Simulation summary

crystal & space group & functional & result \\
\hline
La$_{6}$GeAs$_{2}$Se$_{3}$ & C2/m, monoclinic & r2SCAN+rVV10 & occupied Ge 4p band center relative to the Fermi level -1.31 eV; As 4s orbital occupancy per atom 1.5; occupied As 4s band center relative to the Fermi level -10.49 eV; As 4p orbital occupancy per atom 3.8; occupied As 4p band center relative to the Fermi level -2.50 eV; Se 4p orbital occupancy per atom 4.5 \\
Pt12ZnSb3 & P4/mmm & r2SCAN meta-GGA & Pt 5d orbital occupancy per atom 9.1; occupied Pt 5d band center relative to the Fermi level -3.66 eV; Zn 3d orbital occupancy per atom 10; occupied Zn 3d band center relative to the Fermi level -7.45 eV; Sb 5s orbital occupancy per atom 1.7; occupied Sb 5s band center relative to the Fermi level -10.64 eV \\
PbZr$_{3}$C$_{2}$ & P6$_{3}$/mmc, hexagonal & r2SCAN meta-GGA & theoretical energy gap 0.00 eV \\
RuSiON$_{5}$H$_{12}$F$_{7}$ & Pc, monoclinic & r2SCAN+rVV10 & electron band mass 38.00 m_0 \\
Ta$_{4}$Ti$_{2}$Ba$_{7}$O$_{21}$ & R-3m, rhombohedral & HSE06 hybrid DFT & theoretical energy gap 4.28 eV \\
Mo$_{2}$VNb & Pmma, orthorhombic & r2SCAN meta-GGA & CIELAB lightness 82; CIELAB a* -1; CIELAB b* 3; CIELAB chroma 3 \\
Fe$_{3}$ScSi$_{2}$ & P6/mmm, hexagonal & r2SCAN meta-GGA & volume per atom 13.4 Å3/atom \\
InPd$_{3}$ & Pm-3m, cubic & r2SCAN meta-GGA & plasma frequency ω$_{p}$ 5.21 eV; square root of the mean-square Fermi velocity 4.69 ×10⁵ m/s; ρ·λ 10.0 ×10⁻¹⁶ Ω m² \\
Sn$_{3}$Ni$_{5}$Sr & Cmcm, orthorhombic & r2SCAN meta-GGA & resistivity–mean free path product along the worst axis 29.0 ×10⁻¹⁶ Ω m² \\
AlZn$_{2}$Ag$_{3}$ & P4/mmm, tetragonal & r2SCAN meta-GGA & EFG V$_{zz}$ (Zn) 0.37 ×10²¹ V/m²; asymmetry parameter η of the Zn EFG tensor 0.00; Zn quadrupolar coupling constant C$_{Q}$ (absolute value) 1.09 MHz; highest ν$_{NQR}$(Zn) 0.327 MHz; EFG V$_{zz}$ (Al) -0.39 ×10²¹ V/m²; asymmetry parameter η of the Al EFG tensor 0.00 \\
C4H14N2O6P2Zn2 & P21/c & r2SCAN+rVV10 & G 10.3 GPa; Young modulus 27.0 GPa; Poisson's ratio (μ) 0.31; density 2.39 g/cm3; bulk modulus of elasticity 22.6 GPa; universal anisotropy index (5G_V/G$_{R}$ + K$_{V}$/K$_{R}$ − 6) 2.7 \\
CuPtZrMg & F-43m, cubic & r2SCAN meta-GGA & Zr 4d orbital occupancy per atom 3.3; occupied Zr 4d band center relative to the Fermi level -2.59 eV; Pt 5d orbital occupancy per atom 9.0; occupied Pt 5d band center relative to the Fermi level -3.82 eV; Cu 3d orbital occupancy per atom 9.7; occupied Cu 3d band center relative to the Fermi level -3.14 eV \\
Ca2CoFeO6 & P-1 & r2SCAN+U & average QTAIM atomic volume of Ca 11.3 Å3; average QTAIM atomic volume of Co 7.0 Å3; average QTAIM atomic volume of Fe 6.4 Å3; average QTAIM atomic volume of O 11.8 Å3 \\
CoRhIO6 & P-31c & r2SCAN meta-GGA & volume per atom 11.0 Å3/atom \\
CoMnCrSi & F-43m, cubic & r2SCAN meta-GGA & G 105 GPa; Young modulus 260 GPa; Poisson's ratio (μ) 0.24; density 7.21 g/cm3; bulk modulus of elasticity 164 GPa; universal anisotropy index (5G_V/G$_{R}$ + K$_{V}$/K$_{R}$ − 6) 0.79 \\
Pd$_{2}$Ni$_{2}$TiHf$_{2}$P$_{4}$ & Pm, monoclinic & r2SCAN meta-GGA & volume per atom 15.1 Å3/atom \\
Ru2Ir & Pnma & r2SCAN meta-GGA & Re(ε) at 633 nm 8.8; dielectric loss factor ε″ at 633 nm wavelength 45 \\
Al$_{3}$In$_{8}$Sr$_{3}$ & Immm, orthorhombic & r2SCAN meta-GGA & average QTAIM atomic volume of Sr 20.6 Å3; average QTAIM atomic volume of In 30.1 Å3; average QTAIM atomic volume of Al 21.9 Å3 \\
Sn$_{3}$AgSr$_{2}$ & Fmmm, orthorhombic & r2SCAN meta-GGA & CIELAB lightness 75; CIELAB a* -1; CIELAB b* 2; CIELAB chroma 3 \\
CuZn3 & Pmmn & r2SCAN meta-GGA & Fermi-level DOS projected onto Cu 3d orbitals (per eV per Cu atom) 0.062; Fermi-level DOS projected onto Zn 3d orbitals (per eV per Zn atom) 0.005 \\
CaYIrO6 & P-31c & r2SCAN meta-GGA & μ_0M_s 0.19 T; spin polarization P at the Fermi energy 100 % \\
WZrSi & Pnma, orthorhombic & r2SCAN meta-GGA & reflectivity at 450 nm 48 %; reflectivity at 550 nm 52 %; reflectivity at 633 nm 52 %; reflectivity at 650 nm 52 % \\
Ho3CrB7 & Cmcm & r2SCAN meta-GGA & unscreened Drude ħω_p 2.01 eV; minimum Drude plasma frequency over polarization directions 0.83 eV; energy of the lowest-lying plasmon 18.83 eV; absorptance averaged over the solar spectrum in the opaque limit 56 %; visible light transmission (VLT) through a 10 nm film 31 %; spectral extent of optical hyperbolicity 0.00 eV \\
pseudowollastonite-type BaGeO3 & C2/c & r2SCAN meta-GGA & Pugh ratio (K/G) 2.10; P-wave velocity V$_{P}$ 4.69 km s⁻¹; transverse elastic wave velocity v$_{t}$ 2.53 km s⁻¹; mean sound speed 2.83 km s⁻¹; characteristic Debye temperature Θ 320 K; κ$_{min}$ 0.78 W/m-K \\
AuGdLa$_{2}$O$_{6}$ & P-1, triclinic & r2SCAN meta-GGA & formation energy from the elements -2.89 eV/atom \\
NpPaK$_{2}$O$_{6}$ & Fm-3m, cubic & r2SCAN meta-GGA & VB effective density of states at 300 K 5.4e+19 cm⁻³; energy separation to the next valence band of the same spin 0.66 eV; depth of the opposite-spin valence-band top below the VBM 1.70 eV \\
ZnSrNa$_{2}$As$_{2}$ & Pmc2$_{1}$, orthorhombic & r2SCAN meta-GGA & n-type DOS effective mass 0.090 m_0; effective density of states in the conduction band at 300 K 6.8e+17 cm⁻³; energy distance from the lowest conduction band to the next 0.90 eV; effective hole mass 0.50 m_0; hole DOS effective mass 1.2 m_0; VB effective density of states at 300 K 3.2e+19 cm⁻³ \\
CmSiO$_{4}$ & I4$_{1}$/amd, tetragonal & r2SCAN meta-GGA & reflectivity at 450 nm 4 %; reflectivity at 550 nm 9 %; reflectivity at 633 nm 17 %; reflectivity at 650 nm 20 % \\
Fe8Si & I4/mmm & r2SCAN meta-GGA & unscreened Drude ħω_p 5.18 eV; minimum Drude plasma frequency over polarization directions 5.07 eV; energy of the lowest-lying plasmon 18.96 eV; LSPR quality factor −ε′/ε″ (λ = 633 nm) 0.22; absorptance averaged over the solar spectrum in the opaque limit 36 %; visible light transmission (VLT) through a 10 nm film 24 % \\
AlNiMgLa & Amm2, orthorhombic & r2SCAN meta-GGA & imaginary part of the dielectric constant due to interband transitions at 3 eV 13; imaginary part of the dielectric constant due to interband transitions at 5 eV 5.9 \\
C6H10N4 & P21/c & HSE06 hybrid DFT & theoretical energy gap 3.83 eV \\
SnAgMg$_{6}$ & P4/mmm, tetragonal & r2SCAN meta-GGA & formation energy from the elements -0.10 eV/atom \\